First-principles data

HSE06 on r2SCAN+rVV10 geometries gives an O-site vacancy at the (010)-plane 180° domain wall in Pca2₁ orthorhombic HfO₂ (same tetragonal distortion in both domains, no polar-layer offset, q = 0, defect at nonpolar parent coordinates (0.25, 0.25, 0.25), 4-coordinate O site, 53 Å² of DW per defect, DW motion without O leaving its cation tetrahedron) (remark: not checked against measurements) a migration barrier for the domain-wall step through the defect, easier direction of 0.221 eV, a ΔE‡ of the domain-wall step through the defect, harder direction of 0.296 eV, an overall activation energy for the domain wall to cross the defect, easier direction of 0.306 eV, an overall activation energy for the domain wall to cross the defect, harder direction of 0.308 eV and an activation energy for motion of an equal area of pristine domain wall of 0.254 eV.